Simulation summary

MoGdO₄Br (P-1)
functional: r²SCAN
isochoric specific heat at 298 K: 0.350 J/(g K)